First-principles data

rhombohedral NdW6S8 (R-3, rhombohedral) by r2SCAN+rVV10 => largest principal plasma frequency 2.35 eV, ħω_p,max − ħω_p,min 1.27 eV